{"compound": "Ba2CaMoO6", "space_group": "Fm-3m", "method": "HSE06", "calculated smallest direct gap [eV]": 3.59, "calculated Eg (with SOC) [eV]": 3.53, "theoretical density [g/cm³]": 5.73, "energy above the convex hull of competing phases [meV per atom]": -37}